Simulation summary

* amorphous SiO2 with 4.1 OH per nm², reaction O-H* + Ru(EtCp)2 → O-Ru(EtCp)* + EtCpH (Ru(EtCp)2 = bis(ethylcyclopentadienyl)ruthenium) at a full inhibitor layer of tris(dimethylamino)(methyl)silane (bound by SiMe(NMe2)3 + H* → SiC5H15N2* + C2H7N; 1.4 per nm²), less one molecule per cell,, 1.45 nm² cell, gas at 10 Pa: transition-state theory on r2SCAN+rVV10 (remark: not checked against measurements; one patch of a glass that a learned potential made; the product can fall back, so it assumes a further step that takes 1 s; the slab has a lower form; with estimated vibrations) log10 of the net rate per site in s⁻¹, ignoring competing reactions (150 °C) -12.3, log10 of the net rate per site in s⁻¹, ignoring competing reactions (250 °C) -11.5, log10 of the net rate per site in s⁻¹, ignoring competing reactions (350 °C) -11.5